DFT results

With HSE06, we obtain for orthorhombic PtSnS [Pca2₁, No. 29] an energy of formation of -0.70 eV per atom.

With HSE06, we obtain for triclinic Ge₃Se₂O₄ [P1, No. 1] an energy of formation of -1.16 eV per atom.

With PET-OMat-S (machine-learned potential), we obtain for tetragonal MgAgZn₂ [I4̄m2, No. 119] an energy of formation of -0.11 eV per atom.

With HSE06+D3(BJ), we obtain for monoclinic Ta₂W₂S₇Se [Cm, No. 8] (remark: doubtful: it includes the strain energy of another functional's geometry) an energy of formation of -1.10 eV per atom.

With MS0, we obtain for a two-dimensional (2D) nanosheet of monoclinic HfTaS₂Se₂ [C2/m, No. 12] (1-layer) (remark: doubtful: it includes the strain energy of another functional's geometry) an energy of formation of -1.13 eV per atom.

With r²SCAN+SOC, we obtain for rhombohedral Hf₄Ti₄C₅ [R3m, No. 160] an energy of formation of -0.88 eV per atom.

With GAM, we obtain for orthorhombic Fe₅Pt₄Ni [Pmmm, No. 47] (remark: doubtful: it includes the strain energy of another functional's geometry) an energy of formation of -0.17 eV per atom.

With PBEsol, we obtain for monoclinic Ga₂Al₃N₅ [C2/m, No. 12] an energy of formation of -0.86 eV per atom.

Calculations on Sn2Si4GeC [Pm] with N12 yield an energy of formation of 0.34 eV per atom.

With PET-OMat-S (machine-learned potential), we obtain for orthorhombic Ag₃AsSe₄ [Pmn2₁, No. 31] an energy of formation of -0.08 eV per atom.

Calculations on tetragonal Mn₂GaGe [I4mm, No. 107] with r2SCAN yield an energy of formation of -0.04 eV per atom.

With PBEsol, we obtain for orthorhombic Na₂NiCrF₇ [Imma, No. 74] an energy of formation of -2.45 eV per atom.

With LDA, we obtain for hexagonal YGaO₃ [P6₃cm, No. 185] (remark: doubtful: it includes the strain energy of another functional's geometry) an energy of formation of -3.14 eV per atom.

With MACE-MPA-0+D3(BJ) (machine-learned potential), we obtain for RhPS [P213] an energy of formation of -0.84 eV per atom.

With r2SCAN, we obtain for tetragonal SrAl₅Ga [P4mm, No. 99] an energy of formation of -0.13 eV per atom.

With MACE-MPA-0+D3(BJ) (machine-learned potential), we obtain for orthorhombic MgH₂OCl₂ [Pnma, No. 62] an energy of formation of -1.70 eV per atom. As measured, it has a formation enthalpy of -231.03 kcal/mol (298 K).

With WC, we obtain for TaRhGe [Pnma] (remark: doubtful: it includes the strain energy of another functional's geometry) an energy of formation of -0.55 eV per atom.

Calculations on Sc3In2Al3N8 [R3m] with optB86b-vdW (remark: doubtful: it includes the strain energy of another functional's geometry) yield an energy of formation of -1.21 eV per atom.

Calculations on rhombohedral InAl₂BAs₄ [R3m, No. 160] with r2SCAN yield an energy of formation of -0.22 eV per atom.

With LDA, we obtain for Mg2Hg3Zn2Te7 [Cm] (remark: doubtful: it includes the strain energy of another functional's geometry) an energy of formation of -0.39 eV per atom.

With BEEF-vdW, we obtain for orthorhombic YLuZr₂Co₂Ni₂Al₂ [Pmm2, No. 25] (remark: doubtful: it includes the strain energy of another functional's geometry) an energy of formation of -0.46 eV per atom.

With PET-OMat-S+D3(BJ) (machine-learned potential), we obtain for trigonal La₂SnI₂ [P3̄m1, No. 164] an energy of formation of -1.39 eV per atom.

Calculations on Sb2SnTe4Se [P1] with MS-B86bl (remark: doubtful: it includes the strain energy of another functional's geometry) yield an energy of formation of -0.06 eV per atom.

With PBEsol, we obtain for monoclinic Sc₆Zr₃S₂O [C2/m, No. 12] an energy of formation of -1.06 eV per atom.